Calculated properties

crystal	case	theory	remark	adsorbate binding energy Eb (more negative = stronger binding) [eV]
acetone adsorbed on amorphous SiO2 with 4.1 F per nm²	adsorbed as the whole molecule, 0.69 per square nanometre	r2SCAN+rVV10	not checked against measurements; one small patch, and a learned potential made the glass; the surface is metastable, as it has a lower form; at best metastable, as a reacted form is lower in r2SCAN+rVV10	-0.67
adsorbed ZrCl4 on unpassivated Si(100) with a p(2×2) buckled-dimer reconstruction	adsorbed as the whole molecule, 0.85 per square nanometre	ωB97M-V//r2SCAN+rVV10	the same calculation in r2SCAN+rVV10 missed its lab check; partly dissociated, with a bond stretched by over 18%; at best metastable, as a reacted form is lower in r2SCAN+rVV10	-1.82
SiMe3(OMe) adsorbed on fluorinated monoclinic HfO2(-111), with 18.3 F per nm²	adsorbed as the whole molecule, 0.76 per square nanometre	RPA+rSE@PBEsol//r2SCAN+rVV10	not checked against measurements; the surface is metastable, as it has a lower form; a bond of the surface opens	-1.16